r²SCAN predicts that Co2PtRh12 (space group I4/m) has an electronic DOS in a window of about ±0.4 eV centered on the Fermi energy of 1.260 states/eV per atom, a spin polarization near the Fermi level of -1.17 %, a highest spin magnetic moment among all atomic sites of 2.234 Bohr magnetons and a mixing energy relative to PtRh4 and CoRh4 in the I4/m structure of -0.735 meV per atom.

mBEEF gives the (100) facet of Ag2Te2Se (space group C2/m) (6.9 Å thick) a theoretical E_gap of 0.0 eV.

r²SCAN predicts that the yttrium manganese nickel phosphide Y2MnNi4P3 (space group P-4m2) has an electronic DOS in a window of about ±0.4 eV centered on the Fermi energy of 0.550 states/eV per atom, a spin polarization near the Fermi level of -0.33 % and a highest spin magnetic moment among all atomic sites of 3.608 Bohr magnetons.

PET-OMat-S (machine-learned potential) gives ordered Sr0.5Ca0.5Mg3 (space group P4/mmm) a ΔEf of 0.0 eV/atom.

MACE-MPA-0 (machine-learned potential) predicts that the (010) facet of ferrous tantalate (FeTa2O6) (space group C2/m) (7.5 Å thick) has an E_surf of 0.8 J/m2.

HSE predicts that a Cs-for-Ba substitution (9-fold site) in barium zirconium oxide Ba4Zr3O10 (space group I4/mmm) (site fraction 1/8) has a theoretical widest band gap in the vicinity of the Fermi level of 3.775 eV, a theoretical energy gap between occupied and unoccupied states of 0.000 eV, a total spin magnetic moment of the cell of 1 Bohr magnetons and a highest spin magnetic moment among all atomic sites of 0.467 Bohr magnetons.

PBEsol+DMFT predicts that the magnesium manganese silicide MgMnSi (space group P4/nmm) has a largest long-lived d-shell local moment in the paramagnetic state of 1.742 Bohr magnetons and a largest instantaneous d-shell magnetic moment of 2.477 Bohr magnetons.

HSE predicts that a Nb-for-Ta substitution in ordered Zr0.5Ti0.5TaSi4 (space group C2) (site fraction 1/6) has a ΔE_sub of -0.4 eV.

vdW-DF3-opt2 predicts that the (010) surface of Ca3Ir2Ge4 (space group C2/m) (8.6 Å film) has a work function Φ of 4.2 eV.

HSEsol predicts that the (110) facet of intermetallic Fe6CoPt2Ni (space group P4mm) (5.8 Å thick) (remark: doubtful) has a spin polarization near the Fermi level of -5.50 %.

HISS gives the (110) facet of intermetallic MgY2Ag (space group P4/mmm) (10.4 Å thick) a work function Φ of 3.6 eV.

HSE predicts that the (101) facet of strontium tin phosphide Sr4SnP (space group P4/mmm) (4.4 Å thick) (remark: doubtful: it includes the strain energy of another functional's geometry) has an E_surf of 0.4 J/m2.